First-principles data

According to r²SCAN+rVV10, IrWSe5 (space group P-1) has a formation enthalpy of -0.37 eV per atom.